First-principles data

low-density a-InGaZnO₄ model with ρ = 4.75 g·cm⁻³, Ga atom (bonded to 4 O at 1.82 to 1.87 Å) (the lower in coupling of 2 such), quenched, defect-free, sample ID 3; r2SCAN with semicore states (remark: such values missed their lab check; a learned potential made the glass); quadrupole coupling C_Q of ⁷¹Ga 9.5 MHz
amorphous oxide with a metal composition of In:Ga:Zn = 1:1:2, Ga atom (bonded to 4 O; 3.46 Å from the defect) at an O vacancy (charge +2; the missing O was bonded to 2 In and 2 Zn; nearest metals In at 2.0 Å, Zn at 2.4 Å, In at 2.5 Å, Zn at 3.2 Å and Zn at 3.3 Å); LAK on r2SCAN geometries (remark: such values missed their lab check; a learned potential made the glass; includes a lasting rearrangement of the glass); quadrupole coupling C_Q of ⁷¹Ga 30.0 MHz
amorphous indium gallium oxide with an atomic In:Ga ratio of 1:5, Ga atom (bonded to 4 O; to 5 O without the defect; 2.17 Å from the defect) at an O vacancy (charge 0; the missing O was bonded to 3 Ga; nearest metals Ga at 1.5 Å, Ga at 1.6 Å, Ga at 2.2 Å, Ga at 3.5 Å and Ga at 3.9 Å); HSE06 on r2SCAN geometries (remark: such values missed their lab check; a learned potential made the glass); quadrupole coupling C_Q of ⁷¹Ga -13.4 MHz
amorphous Ga2O3, Ga atom (bonded to 4 O at 1.81 to 1.93 Å) (the higher in coupling of 2 such), defect-free, quenched sample 2; LAK on r2SCAN geometries (remark: such values missed their lab check; a learned potential made the glass); quadrupole coupling C_Q of ⁷¹Ga 22.4 MHz
amorphous In-Ga-Zn oxide (In:Ga:Zn = 3:1:2), Ga atom (bonded to 4 O at 1.81 to 1.93 Å), defect-free, quenched sample 3; HSE06 on r2SCAN geometries (remark: such values missed their lab check; a learned potential made the glass; the sign means little, as η is near 1); quadrupole coupling C_Q of ⁷¹Ga -15.0 MHz
amorphous oxide with a metal composition of In:Ga:Zn = 1:3:2, Ga atom (bonded to 4 O; 3.93 Å from the defect) at an O vacancy holding two H (charge +2; as one H on metal and a hydroxyl; the missing O was bonded to 2 Ga and 1 Zn; nearest metals Ga at 1.7 Å, Zn at 1.9 Å, Ga at 2.5 Å, Ga at 3.1 Å and In at 3.5 Å); r2SCAN (remark: such values missed their lab check; a learned potential made the glass); quadrupole coupling C_Q of ⁷¹Ga 16.5 MHz; field-gradient asymmetry η 0.53
amorphous oxide with a metal composition of In:Ga:Zn = 2:2:1, Ga atom (bonded to 5 O at 1.87 to 1.97 Å), quenched, defect-free, sample ID 6; LAK on r2SCAN geometries (remark: such values missed their lab check; a learned potential made the glass); quadrupole coupling C_Q of ⁷¹Ga 16.4 MHz
amorphous In-Ga-Zn oxide (In:Ga:Zn = 3:2:1), Ga atom (bonded to 5 O; 3.98 Å from the defect) at interstitial H (charge +1; as a hydroxyl; nearest metals In at 2.4 Å, In at 2.6 Å, Ga at 2.6 Å, Ga at 2.6 Å and Zn at 2.7 Å); r2SCAN (remark: such values missed their lab check; a learned potential made the glass); quadrupole coupling C_Q of ⁷¹Ga 20.9 MHz; field-gradient asymmetry η 0.43
amorphous oxide with a metal composition of In:Ga:Zn = 4:2:3, Ga atom (with a share of the trapped electrons; neighbours O at 1.85, 1.85 and 1.87 Å; nearest metal In at 2.57 Å; 2.69 Å from the defect) at interstitial H (charge -1; as a hydroxyl; nearest metals Zn at 2.4 Å, Zn at 2.6 Å, Ga at 2.7 Å, In at 2.8 Å and In at 2.8 Å); r2SCAN (remark: such values missed their lab check; a learned potential made the glass; metals trap two of the electrons, and in HSE06 such forms are almost never as stable as charge +1; the sign means little, as η is near 1); quadrupole coupling C_Q of ⁷¹Ga 7.2 MHz; field-gradient asymmetry η 0.69
amorphous oxide with a metal composition of In:Ga:Zn = 3:1:1, Ga atom (bonded to 4 O; 3.41 Å from the defect) at an O vacancy holding two H (charge +2; as one H on metal and a hydroxyl; the missing O was bonded to 1 In and 3 Zn; nearest metals In at 2.0 Å, Zn at 2.1 Å, Zn at 2.3 Å, Zn at 2.8 Å and Zn at 3.1 Å); LAK on r2SCAN geometries (remark: such values missed their lab check; a learned potential made the glass); quadrupole coupling C_Q of ⁷¹Ga -21.0 MHz
amorphous gallium zinc oxide with an atomic Ga:Zn ratio of 2:1, Ga atom (with a share of the trapped electrons; neighbours O at 1.87, 1.89 and 1.97 Å; nearest metal Ga at 2.38 Å; 3.97 Å from the defect) at interstitial H (charge -1; as a hydroxyl; nearest metals Ga at 2.4 Å, Ga at 2.4 Å, Ga at 2.5 Å, Ga at 2.5 Å and Ga at 2.6 Å); LAK on r2SCAN geometries (remark: such values missed their lab check; a learned potential made the glass; metals trap two of the electrons, and in HSE06 such forms are almost never as stable as charge +1); quadrupole coupling C_Q of ⁷¹Ga 30.4 MHz; field-gradient asymmetry η 0.40
amorphous In-Ga-Zn oxide (In:Ga:Zn = 5:1:6), Ga atom (bonded to 4 O; 2.91 Å from the defect) at an O vacancy (charge +2; the missing O was bonded to 1 In, 1 Ga and 2 Zn; nearest metals In at 2.2 Å, Zn at 2.6 Å, Zn at 2.8 Å, Ga at 2.9 Å and Zn at 3.0 Å); LAK on r2SCAN geometries (remark: such values missed their lab check; a learned potential made the glass; the structure isn't a minimum in HSE06); quadrupole coupling C_Q of ⁷¹Ga 19.5 MHz
amorphous oxide with a metal composition of In:Ga:Zn = 2:1:2, Ga atom (neighbours O at 1.81, 1.84 and 1.84 Å; H at 1.65 Å; nearest metal Zn at 3.12 Å; 1.65 Å from the defect) at an O vacancy holding one H (charge -1; as H on metal; the missing O was bonded to 1 In, 1 Ga and 1 Zn; nearest metals Ga at 1.8 Å, Zn at 2.0 Å, In at 2.5 Å, Zn at 3.0 Å and Zn at 3.3 Å); HSE06 on r2SCAN geometries (remark: such values missed their lab check; a learned potential made the glass; it may ionize in a larger cell; metals trap two of the electrons, and in HSE06 such forms are almost never as stable as charge +1; includes a lasting rearrangement of the glass); quadrupole coupling C_Q of ⁷¹Ga 12.6 MHz; field-gradient asymmetry η 0.20
amorphous Ga-Zn oxide (Ga:Zn = 1:2), Ga atom (bonded to 4 O at 1.80 to 1.87 Å) (the highest in coupling of 3 such), defect-free, quenched sample 2; LAK on r2SCAN geometries (remark: such values missed their lab check; a learned potential made the glass; the sign means little, as η is near 1); quadrupole coupling C_Q of ⁷¹Ga 17.3 MHz
amorphous indium gallium oxide with an atomic In:Ga ratio of 1:1, Ga atom (bonded to 5 O; to 6 O without the defect; 2.19 Å from the defect) at an O vacancy (charge +2; the missing O was bonded to 1 In and 2 Ga; nearest metals In at 2.1 Å, Ga at 2.2 Å, Ga at 2.3 Å, Ga at 2.7 Å and Ga at 3.2 Å); HSE06 on r2SCAN geometries (remark: such values missed their lab check; a learned potential made the glass; includes a lasting rearrangement of the glass); quadrupole coupling C_Q of ⁷¹Ga 20.6 MHz
amorphous oxide with a metal composition of In:Ga:Zn = 1:2:1, Ga atom (bonded to 4 O; 3.56 Å from the defect) at interstitial H (charge -1; as a hydroxyl; nearest metals Zn at 2.3 Å, Ga at 2.4 Å, Zn at 2.9 Å, In at 2.9 Å and Ga at 3.0 Å); LAK on r2SCAN geometries (remark: such values missed their lab check; a learned potential made the glass; metals trap two of the electrons, and in HSE06 such forms are almost never as stable as charge +1; includes a lasting rearrangement of the glass); quadrupole coupling C_Q of ⁷¹Ga 12.8 MHz
amorphous In-Ga-Zn oxide (In:Ga:Zn = 1:1:4), Ga atom (bonded to 4 O; to 5 O without the defect; 3.43 Å from the defect) at an O vacancy holding one H (charge -1; as H on metal; the missing O was bonded to 1 Ga and 3 Zn; nearest metals Ga at 1.7 Å, Zn at 2.0 Å, Zn at 2.5 Å, Zn at 2.6 Å and Zn at 3.3 Å); r2SCAN (remark: such values missed their lab check; a learned potential made the glass; it may ionize in a larger cell; metals trap two of the electrons, and in HSE06 such forms are almost never as stable as charge +1; includes a lasting rearrangement of the glass); quadrupole coupling C_Q of ⁷¹Ga -21.1 MHz; field-gradient asymmetry η 0.39
amorphous indium gallium oxide with an atomic In:Ga ratio of 1:2, Ga atom (bonded to 5 O; 3.78 Å from the defect) at an O vacancy holding two H (charge +2; as one H on metal and a hydroxyl; the missing O was bonded to 4 Ga; nearest metals Ga at 1.8 Å, Ga at 2.0 Å, Ga at 2.2 Å, Ga at 2.2 Å and Ga at 3.3 Å); LAK on r2SCAN geometries (remark: such values missed their lab check; a learned potential made the glass); quadrupole coupling C_Q of ⁷¹Ga -13.2 MHz
amorphous In-Ga-Zn oxide (In:Ga:Zn = 5:1:3), Ga atom (bonded to 4 O; 3.81 Å from the defect) at an O vacancy (charge +2; the missing O was bonded to 3 In and 1 Zn; nearest metals In at 2.3 Å, In at 2.3 Å, Zn at 2.6 Å, In at 2.6 Å and In at 3.7 Å); r2SCAN (remark: such values missed their lab check; a learned potential made the glass); quadrupole coupling C_Q of ⁷¹Ga 12.3 MHz; field-gradient asymmetry η 0.73
amorphous oxide with a metal composition of In:Ga:Zn = 4:1:1, Ga atom (bonded to 5 O; 3.91 Å from the defect) at an O vacancy holding two H (charge 0; as two H on metals; the missing O was bonded to 3 In and 1 Ga; nearest metals In at 2.2 Å, In at 2.2 Å, In at 2.2 Å, Ga at 2.3 Å and In at 3.1 Å); LAK on r2SCAN geometries (remark: such values missed their lab check; a learned potential made the glass); quadrupole coupling C_Q of ⁷¹Ga 6.7 MHz
amorphous oxide with a metal composition of In:Ga:Zn = 2:1:1, Ga atom (bonded to 4 O; 3.46 Å from the defect) at interstitial H (charge -1; as H on metal; nearest metals In at 1.8 Å, In at 1.9 Å, Ga at 2.8 Å, In at 3.4 Å and Ga at 3.5 Å); r2SCAN (remark: such values missed their lab check; a learned potential made the glass; usually not the lowest form at this charge); quadrupole coupling C_Q of ⁷¹Ga -21.0 MHz; field-gradient asymmetry η 0.58